Simulation summary

We ran DFT (r2SCAN) on the (100) face of InYRaO4 in Pca21 and found that its ionization energy is 4.11 eV.

When the (010) face of TaKB2O6 in Pmn21 is calculated with DFT (r2SCAN), the ionization energy is 6.65 eV.

When the (110) face of chalcopyrite magnesium silicon diphosphide is calculated with r²SCAN+rVV10, the ionization energy is 5.66 eV.

We ran DFT (r2SCAN) on the (001) face of rorisite (calcium chlorofluoride) and found that its ionization energy is 8.40 eV.

When the (110) face of pyrochlore Pt2Y2O7 is calculated with DFT (r2SCAN), the ionization energy is 4.27 eV.

When the (11-20) face of AlZnSbTe in P3m1 is calculated with DFT (r2SCAN), the ionization energy is 5.05 eV.

We ran DFT (r2SCAN) on the (100) face of Bi2Ba2O5 in P21/c and found that its ionization energy is 5.00 eV.

We ran DFT (r2SCAN) on the (100) surface of calcium-ferrite-type CaGa2O4 in Pnma and found that its ionization energy is 4.36 eV.